Calculated properties

Hg4Hf5N4 (P63/mmc) / DFT (r2SCAN) / net spin moment 0.00 μ_B/atom